Calculated properties

## Al2Ga4P3Sb3 (P3m1, no. 156), Zn on the Ga site (ZnGa) (site 4 of 4), 1 in 12
DFT (r2SCAN) results
remark: doubtful
energy of substitution: 0.07 eV

## FeTi3N (Cmcm, no. 63), S on the N site (SN), 1 in 6
SevenNet-0 (machine-learned potential) results
energy of substitution: 1.80 eV

## ZnY2O4 (C2/m, no. 12), Bi on the Y site (BiY) (site 2 of 2), 1 in 8
WC results
remark: doubtful: it includes the strain energy of another functional's geometry
energy of substitution: 6.76 eV

## NiPtIr2La6 (R3, no. 146), Au on the Pt site (AuPt), 1 in 4
SevenNet-l3i5 (machine-learned potential) results
energy of substitution: 0.90 eV

## MoVO5 (P4/n, no. 85), La on the Mo site (La_Mo), 1 in 4
DFT (r2SCAN) results
remark: doubtful
energy of substitution: -2.30 eV

## Cr23C6 (Fm-3m, no. 225), Zr on the Cr site (ZrCr) (12-fold site), 1 in 23
DFT (LDA) results
remark: doubtful: it includes the strain energy of another functional's geometry
energy of substitution: 0.91 eV

## W2N (P63/mmc, no. 194), C on the N site (CN), 1 in 8
DFT (r2SCAN) results
energy of substitution: 0.77 eV

## WNb2TaS8 (Pmm2, no. 25), Br on the S site (BrS) (next to 1 Nb and 2 Ta), 1 in 16
rVV10 results
energy of substitution: -0.35 eV